Simulation summary

a free-standing HfO2 slab (parent phase: polar orthorhombic Pca21, orientation: (100), cation layers: 6) (polar axis c, 1×2 cell, bare, doped with 2 La for Hf and 1 O vacancy per 51 Å² cell, dopants in the middle layers) was studied in r2SCAN+rVV10 (remark: not checked against measurements; the doped film is only metastable; the k-mesh can miss a band edge), where its ionisation energy (face with the higher vacuum level) equals 7.67 eV, its ionisation energy (face with the lower vacuum level) equals 6.87 eV, its electron affinity (face with the higher vacuum level) equals 4.30 eV, its electron affinity (face with the lower vacuum level) equals 3.50 eV and its theoretical band gap (counting any surface states) equals 3.4 eV. Within r2SCAN+rVV10, a freestanding (110)-oriented tetragonal Hf0.5Zr0.5O2 (P42/nmc) thin film with a thickness of 2 cation layers (orientation given in the axes of a 3.6 × 3.6 × 5.2 Å cell, Hf planes alternating with Zr planes, 2 H2O per surface, in-plane cell area 26 Å²) (remark: not checked against measurements; sensitive to the arrangement of H; the k-mesh can miss a band edge) is found to have an ionisation energy (mean of both faces) of 5.64 eV, an electron affinity (mean of both faces) of 0.81 eV and a theoretical band gap (counting any surface states) of 4.8 eV. Within one-shot HSE06 on r2SCAN+rVV10 orbitals and geometries, a free-standing (110) slab of monoclinic (P21/c) ZrO2 with 8 cation layers (zero adsorbate coverage) (remark: this method missed its lab check; the k-mesh can miss a band edge) is found to have an ionisation energy (from the bulk band edge, mean of both faces) of 6.81 eV. a free-standing (-111) slab of monoclinic (P21/c) HfO2 with 5 cation layers (in-plane cell optimized, areas taken as A_0 (as cut), no surface passivation) was studied in r2SCAN+rVV10 (remark: not checked against measurements; the k-mesh can miss a band edge), where its ionisation energy (mean of both faces) equals 6.89 eV, its electron affinity (mean of both faces) equals 2.71 eV and its theoretical band gap (counting any surface states) equals 4.2 eV. Within one-shot HSE06 on r2SCAN+rVV10 orbitals and geometries, a free-standing wurtzite (P6_3mc) AlN(10-10) slab with 6 cation layers (2×1 supercell, 3 H2O adsorbed on each surface per 31 Å² cell) (remark: this method missed its lab check; some molecules are loosely bound and turn easily; sensitive to the arrangement of H; the k-mesh can miss a band edge) is found to have an ionisation energy (from the bulk band edge, mean of both faces) of 7.02 eV.